When IrSiTa [Pnma] (relaxed using the r2SCAN functional, b the shortest axis and c the longest) is calculated with LAK, the areal ballistic conductance for transport normal to the (001) plane is 0.133 ×10¹⁵ S/m², the areal ballistic conductance for transport normal to the (100) plane is 0.149 ×10¹⁵ S/m², the areal ballistic conductance for transport normal to the (010) plane is 0.188 ×10¹⁵ S/m², the areal ballistic conductance for transport normal to the (110) plane is 0.176 ×10¹⁵ S/m², the areal ballistic conductance for transport normal to the (101) plane is 0.145 ×10¹⁵ S/m² and the areal ballistic conductance for transport normal to the (011) plane is 0.179 ×10¹⁵ S/m². We ran PBEsol + non-self-consistent spin-orbit coupling on rescaled r2SCAN geometries on an isolated 3.02 nm thick (0001) slab of MoP [P-6m2] (conduction along [11-20] at 300 K, 19 layers of atoms, each face ending in molybdenum) (remark: not checked against measurements) and found that its ballistic conductance per unit width is 23.9 G₀/nm, its area-specific ballistic conductance G_bal/A is 0.616 ×10¹⁵ S/m², its per-area ballistic conductance ratio (G/A)/(G/A)_bulk is 0.982 and its conductivity relative to bulk at the same constant relaxation time is 0.691. We ran r2SCAN ΔSCF on r2SCAN+rVV10 geometries on a Si atom (in SiH3; bonded to 3 H, and to N of the surface) of the adsorbed product of the step N-H* + Si2H6 → N-SiH3* + SiH4 on β-Si3N4(0001) with 6.0 NH2 and 6.0 NH per nm² (coverage 0.67 per nm²) (remark: not checked against measurements; the product may have lower forms) and found that its ΔBE(Si 2p3/2) vs. Si bonded to 3 H and Si in Si2H6(g) is -1.39 eV, its initial-state Si 2p3/2 binding energy shift with respect to Si bound to 3 H and another Si in gaseous Si2H6 is -0.54 eV and its core-hole screening contribution to the Si 2p3/2 binding energy shift with respect to Si bound to 3 H and another Si in gaseous Si2H6 is -0.85 eV. We ran r²SCAN on a missing Si atom close to the Si4O5N2/Si(001) heterointerface (3.3 Å past interface 2 into silicon, position bonded to 4 Si, electron chemical potential at the Si VBM, atomic chemical potential from Si) (remark: one site in one model; probably a metastable form; not converged with the cell's size; not checked against measurements) and found that its defect formation energy in charge state -1 is 3.98 eV.